Calculated properties

compound; case; method; remark; initial-state ΔBE(Ga 1s) vs. the Ga mean in the defect-free film [eV]; Ga 1s BE shift (initial state only, same atom, defective minus pristine) [eV]
amorphous InGaZnO4; "Ga atom (neighbours O at 1.82, 1.83, 1.98, 1.98 and 2.15 Å; nearest metal In at 3.03 Å; 2.52 Å from the defect) at interstitial H (charge +1; as a hydroxyl; nearest metals Ga at 2.5 Å, In at 2.7 Å, In at 2.8 Å, Ga at 3.1 Å and In at 3.1 Å)"; r2SCAN meta-GGA; "not checked against measurements; a learned potential made the glass; without the cell's charged background, about 0.2 eV higher per unit of positive charge; with the core hole its sign may differ"; 0.19; 0.36